Within r²SCAN, Ni$_2$NpSi$_2$ (space group I4/mmm, tetragonal) (biaxially strained by +1.5% in the (110) plane) (remark: doubtful) is found to have an E$_{strain}$ of -5.799 meV/atom and a ⟨σ$_∥$⟩ (tension positive) of 2.413 GPa.

PbGe$_3$SSe$_3$ (space group Cm, monoclinic) (-2.25% uniaxial deformation along [010]) was studied in vdW-DF2, where its E$_{strain}$ equals 1.896 meV/atom and its σ (uniaxial, tension positive) equals -0.924 GPa.

Within CHGNet 0.3.0 (machine-learned potential), alpha-VSr$_2$O$_4$ (biaxially strained by +0.75% in the (001) plane) is found to have an E$_{strain}$ of 0.471 meV/atom and a ⟨σ$_∥$⟩ (tension positive) of 0.542 GPa.

Within PBEsol, C$_{13}$H$_{11}$Br$_2$N$_2$Sb (space group Cm, monoclinic) (biaxially strained by +1% in the (001) plane) is found to have an E$_{strain}$ of 0.083 meV/atom and a ⟨σ$_∥$⟩ (tension positive) of 0.074 GPa.

Within rVV10, C$_{11}$H$_{13}$ClN$_2$O (space group P$\bar{1}$, triclinic) (+0.5% uniaxial deformation along [100]) is found to have an E$_{strain}$ of 0.045 meV/atom and a σ (uniaxial, tension positive) of 0.084 GPa.

Within PET-OMat-S (machine-learned potential), AlLaO (space group P4/nmm, tetragonal) (biaxially strained by +1% in the (001) plane) is found to have an E$_{strain}$ of 1.445 meV/atom and a ⟨σ$_∥$⟩ (tension positive) of 1.004 GPa.

Within PBEsol, Co$_2$Fe$_7$ (space group P$\bar{3}$m1, trigonal) (biaxially strained by +1% in the (0001) plane) (remark: doubtful) is found to have an E$_{strain}$ of 2.781 meV/atom.

Within MACE-MPA-0 (machine-learned potential), Heusler-type Mn$_3$Si (biaxially strained by -0.5% in the (001) plane) is found to have an E$_{strain}$ of 0.356 meV/atom and a ⟨σ$_∥$⟩ (tension positive) of -1.054 GPa.

WMoZrO$_8$ (space group Cm, monoclinic) (-0.75% uniaxial deformation along [010]) was studied in SevenNet-0 (machine-learned potential), where its E$_{strain}$ equals 0.213 meV/atom and its σ (uniaxial, tension positive) equals -0.489 GPa.

Within PET-OMAD-S (machine-learned potential), Sn$_2$La$_2$O$_7$ (space group Fd$\bar{3}$m, cubic) (-3% uniaxial deformation along [110]) is found to have an E$_{strain}$ of 7.715 meV/atom and a σ (uniaxial, tension positive) of -5.633 GPa.

ZnBaSb$_2$ (space group P4/nmm, tetragonal) (biaxially strained by +2.4% in the (001) plane) was studied in rev-vdW-DF2, where its E$_{strain}$ equals 8.501 meV/atom and its ⟨σ$_∥$⟩ (tension positive) equals 1.704 GPa.

Within PET-MAD-S 1.6 (machine-learned potential), ordered Zr$_{0.5}$Ti$_{0.5}$Ir$_3$ (space group Fm$\bar{3}$m, cubic) (-1.6% uniaxial deformation along [001]) is found to have an E$_{strain}$ of 3.740 meV/atom and a σ (uniaxial, tension positive) of -4.923 GPa.

Within PBEsol, NbCr3Al2C2 (space group P3m1) (-1% biaxial strain in the (0001) plane) is found to have an E$_{strain}$ of 2.823 meV/atom and a ⟨σ$_∥$⟩ (tension positive) of -3.819 GPa.

Within r²SCAN, Li$_4$HF$_3$ (space group Pm$\bar{3}$m, cubic) (-1.5% uniaxial deformation along [111]) is found to have an E$_{strain}$ of 1.300 meV/atom and a σ (uniaxial, tension positive) of -2.409 GPa.

Within r2SCAN+D3(BJ), Ge$_2$S$_3$H$_2$ (space group R$\bar{3}$, rhombohedral) (biaxially strained by -1.5% in the (0001) plane) is found to have an E$_{strain}$ of 0.710 meV/atom and a ⟨σ$_∥$⟩ (tension positive) of -0.299 GPa.

SnGe$_{11}$ (space group C222, orthorhombic) (under biaxial strain of -1.5% in the (010) plane, other dimensions fixed) was studied in PET-OMat-S (machine-learned potential), where its E$_{strain}$ equals 4.504 meV/atom and its ⟨σ$_∥$⟩ (tension positive) equals -1.988 GPa.

Al2InAs3 (space group Cmc21) (-1.5% uniaxial strain along [001]) was studied in r²SCAN, where its E$_{strain}$ equals 2.313 meV/atom and its σ (uniaxial, tension positive) equals -2.014 GPa.

Mo$_7$Mn (space group P4/mmm, tetragonal) (biaxially strained by +0.8% in the (100) plane) was studied in SevenNet-l3i5 (machine-learned potential), where its E$_{strain}$ equals 1.264 meV/atom and its ⟨σ$_∥$⟩ (tension positive) equals 1.606 GPa.

Al$_2$CuAgAu$_4$ (space group R$\bar{3}$m, rhombohedral) (sheared by +2.25% between the [11$\bar{2}$0] and [1$\bar{1}$00] axes) was studied in MACE-MPA-0 (machine-learned potential), where its E$_{strain}$ equals 0.738 meV/atom and its shear stress equals 0.641 GPa.

GaAl$_2$Cr$_6$B$_6$ (space group C2/m, monoclinic) (under biaxial strain of +3% in the (100) plane, other dimensions fixed) was studied in PET-MAD-S 1.6 (machine-learned potential), where its E$_{strain}$ equals 24.78 meV/atom and its ⟨σ$_∥$⟩ (tension positive) equals 13.29 GPa.

Within PBEsol, Mg$_4$Hg$_3$CdS$_2$Se$_6$ (space group Cm, monoclinic) (+2% strain along [010], no Poisson relaxation) is found to have an E$_{strain}$ of 2.258 meV/atom and a σ (uniaxial, tension positive) of 1.421 GPa.

Within r²SCAN, B20 CoGe (space group P213) (+1.5% biaxial strain in the (111) plane, other dimensions held) is found to have an E$_{strain}$ of 6.271 meV/atom and a ⟨σ$_∥$⟩ (tension positive) of 5.533 GPa.

Within r²SCAN, Ba$_2$ZnAsBi (space group P2$_1$/m, monoclinic) (biaxially strained by -3% in the (010) plane) is found to have an E$_{strain}$ of 12.43 meV/atom and a ⟨σ$_∥$⟩ (tension positive) of -1.798 GPa.

Ti$_2$VSi$_2$C$_5$ (space group P3m1, trigonal) (biaxially strained by +3% in the (11$\bar{2}$0) plane) was studied in PBEsol (remark: doubtful), where its E$_{strain}$ equals 21.74 meV/atom.

VCo (space group Pm$\bar{3}$m, cubic) (+1% uniaxial deformation along [110]) was studied in CHGNet 0.3.0 (machine-learned potential), where its E$_{strain}$ equals -1.010 meV/atom and its σ (uniaxial, tension positive) equals -1.410 GPa.

orthorhombic NdNiAl$_{2}$ (space group Cmcm) ([001] axis strained uniaxially by -1%) was studied in PBEsol (remark: doubtful: the cells may be in different spin or electronic states, so their differences needn't come from the stated change), where its E$_{strain}$ equals 0.642 meV/atom.

LiNbO3-type TiMgO$_3$ (space group R3c, rhombohedral) (biaxially strained by -2% in the (0001) plane) was studied in rigid-ion Morse (force field), where its E$_{strain}$ equals 10.35 meV/atom and its ⟨σ$_∥$⟩ (tension positive) equals -8.228 GPa.

Within PET-OMat-S (machine-learned potential), InSnO3 (space group P-31m) (-0.8% biaxial strain in the (0001) plane) is found to have an E$_{strain}$ of 1.081 meV/atom and a ⟨σ$_∥$⟩ (tension positive) of -1.225 GPa.

Within SevenNet-0 (machine-learned potential), FeSc$_2$Mg (space group P4/mmm, tetragonal) (biaxially strained by +1% in the (001) plane) is found to have an E$_{strain}$ of 1.221 meV/atom and a ⟨σ$_∥$⟩ (tension positive) of 0.993 GPa.

Within PET-OMAD-S (machine-learned potential), AgSnSb (space group P3m1) (-0.5% biaxial strain in the (0001) plane) is found to have an E$_{strain}$ of 0.051 meV/atom and a ⟨σ$_∥$⟩ (tension positive) of -0.069 GPa.

Within MACE-MPA-0+D3(BJ) (machine-learned potential), Cu$_2$SrO$_2$ (space group I4$_1$/amd, tetragonal) (biaxially strained by -1.5% in the (100) plane) is found to have an E$_{strain}$ of 3.979 meV/atom and a ⟨σ$_∥$⟩ (tension positive) of -3.031 GPa.

Al$_5$Cu$_2$Ni$_2$Rh (space group P4mm, tetragonal) (biaxially strained by -1% in the (001) plane) was studied in SevenNet-l3i5 (machine-learned potential), where its E$_{strain}$ equals 0.480 meV/atom and its ⟨σ$_∥$⟩ (tension positive) equals -0.612 GPa.